Simulation summary

Compound  Symmetry  Case  Functional  Result
CoPt$_{8}$  I4/mmm  -  TM  electronic density of states near the Fermi level (within about 0.2 eV) 1.133 states/eV per atom; spin polarisation near the Fermi level -15.48 %; highest spin magnetic moment among all atomic sites 2.173 Bohr magnetons
CuNbPt$_{2}$  P4/mmm  -  PBEsol+SOC  electronic density of states near the Fermi level (within about 0.2 eV) 1.267 states/eV per atom
AlCuNiTi  F-43m  pressure: 8 GPa  AM05  electronic density of states near the Fermi level (within about 0.2 eV) 0.489 states/eV per atom; average Fermi velocity 3.162 10⁵ m/s
HfN$_{2}$Ti$_{2}$  Immm  -  DFT-PBEsol  electronic density of states near the Fermi level (within about 0.2 eV) 0.385 states/eV per atom; Voigt–Reuss–Hill shear modulus 141.8 GPa; Hill-averaged Young's modulus 348.4 GPa; free-carrier plasma energy averaged over all directions 4.023 eV; (ρλ)_avg over directions 14.18 10⁻¹⁶ Ω m²; Poisson's ratio (Voigt–Reuss–Hill average) 0.229